DFT results

compound & symmetry & case & method & remark & result \\
\hline
In3Al2N2P3 & R3m & - & r²SCAN & doubtful: differences from other cells or methods may come from unequal k-meshes, smearings or other settings; without LO-TO splitting & highest zone-center phonon 702 cm-1 \\
AlB2N2P & I-4m2 & +3% uniaxial strain along [110] & r²SCAN & - & lowest optical phonon at the zone centre (negative if imaginary) 251.0 cm⁻¹ \\
Hf$_{4}$CoAg & P4/mmm & - & rMS-RPBEl & - & formation energy -0.23 eV/atom \\
Zr2Ta3Nb3O12 & P1 & - & PBEsol & doubtful & mean electronic relative permittivity 7.303; long-wavelength refractive index (mean over directions) 2.702 \\